Calculated properties

formula; system; theory; remark; result
Zr substitutional at the Mo site of freestanding single-layer 2H-MoTe2; -; r2SCAN+rVV10+SOC; such values missed their lab check; "transition level above valence band (-1/-2) 0.99 eV; transition level below conduction band (-1/-2) 0.04 eV; transition level relative to the vacuum level (-1/-2) -3.95 eV"
vacuum-separated ZrO2 (-101) slab containing 4 cation layers and constructed from the monoclinic structure (space group P21/c); without adsorbed species; one-shot HSE06 on r2SCAN+rVV10 orbitals and geometries; "not checked against measurements; the film left that phase as it relaxed, and what it became depends on the search; the k-mesh can miss a band edge"; "ionisation energy (mean of both faces) 7.36 eV; electron affinity (mean of both faces) 1.91 eV; calculated band gap (counting any surface states) 5.45 eV"
Ta2O5 (amorphous); one Ar atom, at the bottleneck of one simulation cell, within a ring of 5 Ta and 5 O, centered 1.9 Å from the nearest atom of the unperturbed glass, shortest contact Ar···O 2.65 Å; rev-vdW-DF2 on r2SCAN+rVV10 geometries; "not checked against measurements; a learned potential made the glass"; "barrier to permeation (highest point of the easiest path through the glass, relative to the free gas) 1.62 eV; barrier to diffusion (highest point of the easiest path through the glass, relative to the lowest site) 1.50 eV"
bare amorphous InGaZnO4; "surface Zn atom (bonded to 3 O, and to N of the adsorbate; 1.6 Å below the adsorbate-free surface's top heavy atom) beside intact adsorbed In(NMe2)3, coverage 0.86 per nm²"; r2SCAN on r2SCAN+rVV10 geometries; one small patch, and a learned potential made the glass; "Bader charge of Zn (ground state) 1.24 e; Bader charge of Zn (with the core hole, counting its charge) 1.81 e"
H_i in a-In-Zn-O (In:Zn = 5:1); 174-atom supercell, sample 6, E_F at the CBM, referenced to ½H2; HSE06 (relaxed in HSE06); "a learned potential made the glass; the activation energy is too high, to judge by measurements"; lowest formation energy plus long-range migration barrier (charge +1) -0.31 eV
thermal ALD of Mo on Mo(110) from Mo(CO)6, then CH3CH(CH3)OH; doses: 10 Pa for 2 s then 100 Pa for 10 s, with 5 s purges; a mean-field microkinetic model on optB88-vdW//rev-vdW-DF2 (worse than guessing on published processes); "this model missed its lab check; the model has no sink for the precursor's carbon, so any that stays limits growth; saturation is unsure, as dense layers rebuild the surface; unlimited, CVD-like growth from an endless supply of gas, with solid C favoured"; "net Mo growth per cycle (100 °C) 0.56 atoms/nm²; net Mo growth per cycle (200 °C) 280 atoms/nm²; net Mo growth per cycle (400 °C) 1100 atoms/nm²"
gaseous WHCl3; name: trichlorohydridotungsten; r2SCAN-D4//ωB97X-D3(BJ); the singlet is spin-contaminated, so the true gap is probably about twice this; electronic energy of the singlet relative to the triplet 0.36 eV
non-crystalline Si3N4 with 4.3 surface NH2 and 4.3 surface NH per square nanometer; "reaction C11H19O2* + H2 → Hthd + H* at a full inhibitor layer of 2,2,6,6-tetramethyl-3,5-heptanedione (enol) (bound by Hthd + NH2* → C11H19O2* + NH3; 1.7 per nm²), supercell area 1.16 nm², p_gas = 10 Pa"; transition-state theory on HSE06-D3(BJ)//r2SCAN+rVV10; "r2SCAN+rVV10 missed its lab check on layers' densities and losses; crowded by its periodic images; its edge-sharing tetrahedra may be unusually reactive; one patch of a glass that a learned potential made; the slab has a lower form"; "log10 of the net rate per site in s⁻¹, ignoring competing reactions (150 °C) -21.7; log10 of the net rate per site in s⁻¹, ignoring competing reactions (250 °C) -17.1; log10 of the net rate per site in s⁻¹, ignoring competing reactions (350 °C) -14.0; log10 of the net rate per site in s⁻¹, ignoring competing reactions (450 °C) -11.8"
the gas-phase dissociative ionization e⁻ + SiCl2(OtBu) → SiCl2⁺ + OtBu + 2 e⁻; -; r2SCAN-D4//ωB97X-D3(BJ); not checked against measurements; thermochemical threshold energy at 0 K 12.55 eV
m-hafnia; C_O center, O site with 4 Hf ligands, mean bond length 2.20 Å, net spin moment 0 μB when the charge is 0 and 1 μB when it is -1; r²SCAN; "one charge is never the lowest (negative U); the spin is unsure; a lower electronic state was found; the carrier changes its orbital on the way; one vibration describes it poorly; from an extrapolated curve; such barriers missed their lab check, and real ones can be far lower"; classical capture barrier from the configuration-coordinate curves (electron capture at charge 0) 0.05 eV
(101) surface of α-cristobalite SiO2 with a single-silanol density of 4.9 nm⁻²; "Mo atom (in Cl3MoO; bonded to O and 3 Cl, and to O of the surface) of the adsorbed product of the step O-H* + MoOCl4 → O-MoOCl3* + HCl, θ = 0.61 nm⁻²"; r2SCAN on r2SCAN+rVV10 geometries; the product may have lower forms; Bader charge of Mo (ground state) 2.51 e
amorphous In-Zn oxide (In:Zn = 1:1); "In atom (neighbours O at 2.04, 2.16, 2.31 and 2.41 Å; nearest metal Zn at 3.22 Å; 1.83 Å from the defect) with the most spin in its sphere at an O vacancy (charge +1; the missing O was bonded to 1 In and 3 Zn; nearest metals In at 1.8 Å, Zn at 1.9 Å, Zn at 2.2 Å, Zn at 2.6 Å and Zn at 3.3 Å)"; r²SCAN; "not checked against measurements; a learned potential made the glass; it may ionize in a larger cell; this method's Ga and In couplings were 30 to 70% too small in two measured radicals; the isotropic part lacks core polarization; this form is never the stable one in HSE06"; "isotropic ¹¹⁵In hyperfine coupling 3548 MHz; principal ¹¹⁵In hyperfine value (smallest in size) 3474 MHz; principal ¹¹⁵In hyperfine value (middle in size) 3479 MHz; principal ¹¹⁵In hyperfine value (largest in size) 3691 MHz"